DFT results

Crystal, Symmetry, Method, Heat of formation [eV atom⁻¹]
NaHf4N5, "Immm, orthorhombic", r2SCAN, -1.76
TlCa4GdTh3Br23, "Pm, monoclinic", r²SCAN+rVV10, -1.97
LaYN2, "Pnma, orthorhombic", r2SCAN, -1.64
PtRuSbTe3, "P2_1, monoclinic", r²SCAN+rVV10, -0.36
Ga3AlN4, Pm, r2SCAN, -0.89
GaWO3(OH)3, "P6_3, hexagonal", r²SCAN+rVV10, -1.73
YCd2AsSe2, "R3m, rhombohedral", r²SCAN+rVV10, -1.08
Cs3NbS4, "Pnma, orthorhombic", HSE06, -1.41
NaCuZnTe2, "P3m1, trigonal", HSE06, -0.61
MgAl2GeN4, "P2_1, monoclinic", r2SCAN, -1.15
Na2MoTe4O12, "C2/c, monoclinic", r2SCAN, -1.50
Ag5Au4Al, "P4/m, tetragonal", r2SCAN, -0.11
Ba3AcAl8, "Pmma, orthorhombic", r2SCAN, -0.30
Gd2Mo3O12 (gadolinium molybdate), "P-42_1m, tetragonal", r2SCAN, -2.69
Mg2Ni21B6, "Fm-3m, cubic", r2SCAN, -0.27
MnCoNiGe, P42/mmc, r2SCAN, -0.30